1. AlNi (space group Pm-3m, no. 221), sodium replacing nickel: optB86b-vdW on r2SCAN geometries (remark: not checked against measurements) solution energy (against bulk Na and bulk Ni) 3.23 eV
2. intra-sublayer S divacancy in free-standing 1T-phase monolayer HfS2: r2SCAN+rVV10 (remark: depends on the cell's size; not checked against measurements) formation energy when neutral (from α-S) 8.04 eV, formation energy when neutral (Hf-rich) 2.83 eV, formation energy when neutral (S-rich) 8.04 eV
3. Mg-doped wurtzite ZnO (25% of cations replaced), dopants in full columns along [0001], relaxed lattice, Zn36Mg12O48 simulation cell: DFT (PBEsol) (remark: the same calculation in r2SCAN+rVV10 missed its lab check) optical permittivity perpendicular to c 4.31, optical permittivity along c 4.40
4. *SiH3Cl → *SiH3 + *Cl over Cu(111): r2SCAN+rVV10//rev-vdW-DF2 (remark: not checked against measurements) reaction energy (each species adsorbed separately) -0.61 eV
5. C6H6 adsorbed on Ru(10-15), surface cell area 1.69 nm²: rev-vdW-DF2 (remark: at best metastable in rev-vdW-DF2; a forced packing, past saturation) work function (3.5 per nm²) 3.44 eV, mean Bader charge per adsorbate (3.5 per nm²) -0.43 e
6. S-atom loss on electron ionization of gaseous HCS (products: CH⁺ + S + 2 e⁻): B2GP-PLYP-D3(BJ)//ωB97X-D3(BJ) (remark: not checked against measurements) thermochemical threshold energy at 0 K 16.76 eV
7. am-InGaZnO4, In atom (bonded to 6 O; 3.33 Å from the defect) at interstitial H (charge +1; as a hydroxyl; nearest metals In at 2.6 Å, In at 2.6 Å, In at 2.8 Å, Ga at 3.3 Å and In at 3.3 Å): r2SCAN meta-GGA (remark: such values missed their lab check, which had only other elements; a learned potential made the glass) quadrupole coupling C_Q of ¹¹⁵In -206 MHz, field-gradient asymmetry η 0.65
8. amorphous In-Zn-O with In:Zn = 1:3, Zn atom (bonded to 4 O; 2.35 Å from the defect) at interstitial H (charge -1; as a hydroxyl; nearest metals Zn at 2.2 Å, Zn at 2.4 Å, Zn at 2.4 Å, Zn at 2.4 Å and Zn at 2.4 Å): r2SCAN meta-GGA (remark: not checked against measurements; a learned potential made the glass; it may ionize in a larger cell; metals trap two of the electrons, and in HSE06 such forms are almost never as stable as charge +1; without the cell's charged background, about 0.2 eV higher per unit of positive charge; with the core hole its sign may differ) initial-state Zn 1s binding-energy shift (relative to its element's mean in the defect-free film) 0.52 eV, initial-state Zn 1s binding-energy shift (relative to the same atom without the defect) 0.19 eV
9. wurtzite Al0.67Sc0.33N with Y on 8.33% of the cation sites, (0001) film at +1% biaxial strain, one quasi-random Al28Sc16Y4N48 cell, single domain: r2SCAN meta-GGA (remark: not checked against measurements) elastic constant C11 271 GPa, elastic constant C12 140 GPa, elastic constant C13 128 GPa, elastic constant C33 177 GPa, elastic constant C44 103 GPa
10. gas-phase dissociative electron attachment e⁻ + CF3C≡CF → CF3 + C2F⁻, parent molecule: tetrafluoropropyne: CCSD(T)//ωB97X-D3(BJ) (remark: not checked against measurements) thermochemical threshold energy at 0 K 2.16 eV
11. a-In–Ga–Zn–O with cation ratio In:Ga:Zn = 1:3:2, O atom (bonded to 3 Ga at 1.86 to 1.99 Å), quenched sample no. 3, free of defects: LAK on r2SCAN geometries (remark: such values missed their lab check; a learned potential made the glass) quadrupole coupling C_Q of ¹⁷O 4.50 MHz
12. amorphous SiO2 with 4.1 OH per nm², reaction Mo(cht)(CO)3 → Mo(cht)(CO)2* + CO (Mo(cht)(CO)3 = tricarbonyl(cycloheptatriene)molybdenum) at a full inhibitor layer of butylphosphonic acid (bound by BuPO3H2 + OH* → PC4H10O3* + H2O; 3.4 per nm²), less one molecule per cell,, 1.45 nm² cell, gas at 10 Pa: transition-state theory on ωB97M-V//r2SCAN+rVV10 (remark: not checked against measurements; a spectator ligand has slipped on or left its metal; from a constrained structure, not a true saddle; one patch of a glass that a learned potential made; the slab has a lower form; with estimated vibrations) log10 of the rate constant of the reaction from the adsorbed state in s⁻¹ (250 °C) -6.0
13. corundum (Al2O3), calcium replacing aluminum, defect charge -1, conc. 1E20 cm-3, w/o free-carrier scattering, directional avg.: r2SCAN + T-matrix and Boltzmann transport (remark: this method missed its lab check on dopants that give free carriers; the defect's scattering is probably a little low) lattice thermal conductivity at 200 K 54.2 W/(m K), lattice thermal conductivity at 400 K 23.0 W/(m K), lattice thermal conductivity at 600 K 15.4 W/(m K)
14. amorphous Ga-Zn-O with Ga:Zn = 1:2, O atom (bonded to 3 Zn; 3.21 Å from the defect) at an O vacancy holding two H (charge 0; as two H on metals; the missing O was bonded to 1 Ga and 3 Zn; nearest metals Zn at 1.6 Å, Ga at 1.9 Å, Zn at 1.9 Å, Zn at 3.0 Å and Zn at 3.2 Å): r2SCAN meta-GGA (remark: such values missed their lab check; a learned potential made the glass) quadrupole coupling C_Q of ¹⁷O 2.20 MHz, field-gradient asymmetry η 0.52
15. (110) surface of molybdenum with a 2×1 superstructure of oxygen in threefold hollows at half-monolayer coverage, F atom (bonded to B, and to Mo of the surface) of intact adsorbed BF3, coverage 0.89 × 10¹⁴ cm⁻²: RPBE ΔSCF on r2SCAN+rVV10 geometries (remark: its lab check passed, but had no case like this) core-level F 1s binding energy (from the Fermi level, calibrated to one measured line) 685.39 eV
16. amorphous In-Ga-Zn oxide (In:Ga:Zn = 5:1:3), In atom (neighbours O at 2.03, 2.05, 2.14, 2.16 and 2.46 Å; nearest metal Zn at 2.90 Å; 4.42 Å from the defect) at an O vacancy (charge +1; the missing O was bonded to 2 In, 1 Ga and 1 Zn; nearest metals Ga at 1.8 Å, Zn at 2.0 Å, In at 2.5 Å, In at 3.0 Å and Ga at 3.5 Å): LAK on r2SCAN geometries (remark: not checked against measurements; a learned potential made the glass; the isotropic part lacks core polarization; this form is never the stable one in HSE06) isotropic ¹¹⁵In hyperfine coupling -27.8 MHz, principal ¹¹⁵In hyperfine value (smallest in size) -26.9 MHz, principal ¹¹⁵In hyperfine value (middle in size) -27.9 MHz, principal ¹¹⁵In hyperfine value (largest in size) -28.4 MHz
17. sphalerite-structure GaN:(Ca,Zr) with 12.5 at.% Ca and 12.5 at.% Zr relative to all cations, relaxed lattice parameters and positions (zero stress), one Ga36Ca6Zr6N48 SQS, no configurational averaging: HSE06 on r2SCAN+rVV10 geometries (remark: this method missed its lab check) computed band gap (counting any defect levels) 2.54 eV
18. polar orthorhombic (Pca2_1) Hf0.5Zr0.5O2, Y on 3.12% of cation sites, Ga on 3.12% of cation sites, compensating O vacancies on 1.56% of O sites, zero stress, single Hf15Zr15YGaO63 SQS cell, homogeneous polarization switching with polar and spacer layers interchanged: r2SCAN+rVV10 (remark: the band's highest image may be no saddle; another path to the same state is lower) volume per cation site (at the transition state) 36.08 Å³, computed band gap (at the transition state) 3.93 eV
19. pristine (100) surface of TiN, reaction [C5H7O2]* + Ru(chd)(CO)3 → [C5H7O2]Ru(chd)(CO)2* + CO (Ru(chd)(CO)3 = tricarbonyl(1,3-cyclohexadiene)ruthenium) at a full inhibitor layer of acetylacetone (enol) (bound by Hacac → C5H7O2* + ½ H2; 3.4 per nm²), 1.78 nm² supercell, gas pressure 10 Pa: transition-state theory on rev-vdW-DF2//r2SCAN+rVV10 (remark: not checked against measurements; a structure isn't fully relaxed; from a constrained structure, not a true saddle; its electronic state is in doubt; the final products' energy is unknown; with estimated vibrations) log10 of the net rate per site in s⁻¹, ignoring competing reactions (150 °C) -66.7, log10 of the net rate per site in s⁻¹, ignoring competing reactions (250 °C) -54.5, log10 of the net rate per site in s⁻¹, ignoring competing reactions (350 °C) -46.2
20. Si36N22C28H54 model of a-SiCN:H at 39 at% H, one HF molecule, at the migration bottleneck of one glass model, centred 2.38 Å from the nearest atom before gas insertion, tightest contact 1.96 Å from guest H to host H: r2SCAN+rVV10 (remark: not checked against measurements; the glass is a bond-switching model; for the intact gas, which may also react with the glass; the barrier is only a lower bound for its path; the top is approximate, as no saddle converged) barrier to permeation (highest point of the easiest path through the glass, relative to the free gas) -0.28 eV, barrier to diffusion (highest point of the easiest path through the glass, relative to the lowest site) 0.54 eV, zero-point correction to the barrier to permeation 0.03 eV
21. amorphous In-Ga-O with In:Ga = 1:1, O atom (of a hydroxyl; neighbours Ga at 1.95 Å (which has 5 O), In at 2.09 Å (6 O), In at 2.49 Å (6 O); H at 0.971 Å; 0.97 Å from the defect) at interstitial H (charge +1; as a hydroxyl; nearest metals Ga at 2.5 Å, Ga at 2.6 Å, In at 2.7 Å, In at 3.0 Å and In at 3.0 Å), convolved with a 1 eV broadening function, energies calibrated on the observed peak of ZnO: r2SCAN with half a core hole (remark: not checked against measurements; a learned potential made the glass) peak cross-section of the O K-edge absorption (1st of 3 peaks) 1.37 Mb, peak cross-section of the O K-edge absorption (2nd of 3 peaks) 0.90 Mb, peak cross-section of the O K-edge absorption (3rd of 3 peaks) 0.90 Mb
22. the gas-phase reaction cyclo[C(CH3)CH2CH2CH2CH] → MeCpH + H2, MeCpH: 1-methylcyclopentadiene: RPBE//PBE0-D3(BJ) (remark: not checked against measurements) reaction enthalpy at 298 K 81.7 kJ/mol
23. anatase-structured TiO2, (100) film at -0.5% biaxial strain, space group Imma, the ideal anatase cell's axes, single domain at 0 K and fixed strain: r2SCAN+rVV10 with PBEsol's Born charges and ε∞ (remark: this method missed its lab check) mean static permittivity 46.9, static permittivity normal to the film 60.7, static permittivity along a 60.7, static permittivity along b 52.8, static permittivity along c 27.2
24. tetragonal (P42/nmc) Hf0.5Zr0.5O2 doped with 6.25 at.% Ce (cation basis), coherent with the (001) plane of the polar phase at 0% biaxial strain, in its own most stable orientation, one SQS supercell (Hf15Zr15Ce2O64): DFT-LDA (remark: not checked against measurements) mean optical permittivity 5.54
25. coincidence interface of Ir(111) with TiN(001), commensurate 16:11 interface supercell, rotated 4.3°, TiN strained 3.6%/0.3%: RPBE (remark: the same calculation in r2SCAN missed its lab check; an idealized interface; the partner is strained, as a thick film wouldn't be; a lower structure may exist) work of adhesion 1.39 J/m²
26. gaseous SiCl3(NMe2), name: trichloro(dimethylamino)silane: binary-encounter-Bethe (BEB) theory on Hartree-Fock orbitals with an ωB97M-V threshold (remark: not checked against measurements) electron-impact ionization rate coefficient (Maxwellian electrons, kT = 2 eV) 3.1e-16 m³/s, electron-impact ionization rate coefficient (Maxwellian electrons, kT = 3 eV) 2.8e-15 m³/s, electron-impact ionization rate coefficient (Maxwellian electrons, kT = 5 eV) 2.1e-14 m³/s, electron-impact ionization rate coefficient (Maxwellian electrons, kT = 10 eV) 1.2e-13 m³/s
27. isolated Ga atom on a suspended pristine 1T-SnS2 monolayer, TS for passing through the sheet: r2SCAN+rVV10 distance from the sheet's mid-plane 0.00 Å, Bader charge of Ga 0.98 e, shortest Ga-S distance 2.18 Å, shortest Ga-Sn distance 2.47 Å, deformation energy of the sheet 6.41 eV
28. SiHCl3(ads) on PtSi(011) (b < a < c setting) with outermost Si layer: RPBE//rev-vdW-DF2 (remark: the same calculation in rev-vdW-DF2 missed its lab check) adsorption energy (negative if bound) 0.23 eV, formation energy (against HCl(g), SiH4(g) and H2(g)) -1.91 eV
29. initially bare β-Si3N4(10-10), after replacing 0.8 N per nm² by 3 F each, 1.32 nm² cell: r2SCAN+rVV10 (remark: a rebuilt layer, which a real surface needn't reach; from a provisional projection) mean ICOHP of the intact back bonds to N before the modification (surface Si bonded to 1 F of the added atoms) -9.75 eV, mean ICOHP of the intact back bonds to N after the modification (surface Si bonded to 1 F of the added atoms) -8.23 eV
30. a-In–Ga–Zn–O with cation ratio In:Ga:Zn = 1:4:1, Ga atom (bonded to 5 O; to 4 O without the defect; 3.48 Å from the defect) at interstitial H (charge -1; as H on metal; nearest metals Ga at 1.6 Å, Ga at 2.2 Å, Ga at 3.2 Å, Ga at 3.3 Å and In at 3.4 Å): HSE06 on r2SCAN geometries (remark: such values missed their lab check; a learned potential made the glass; usually not the lowest form at this charge; includes a lasting rearrangement of the glass) quadrupole coupling C_Q of ⁷¹Ga -29.5 MHz
31. O vacancy close to the SiO2/GaN interface for the two polar orientations of GaN, a-SiO2/GaN(000-1) N-face, interface 2, 4.1 Å into the a-SiO2, site bonded to 2 Si: HISS (remark: one site in one model; shallow levels aren't counted) stable charge with the Fermi level at the VBM of GaN 2 e, stable charge with the Fermi level at the CBM of GaN 0.00 e
32. reaction [Ni(C2O4)(H2O)4] + C2O4²⁻ ⇌ [Ni(C2O4)2(H2O)2]²⁻ + 2 H2O in aqueous solution, ligand, in any protonation state: oxalate: PBE0-D3(BJ)/SMD//B3LYP-D4 with no outer waters (remark: the same calculation in ωB97M-V/SMD missed its lab check; the method's mean absolute error on like measurements is 8.8 log units) log10 of the binding constant at 25 °C 10.1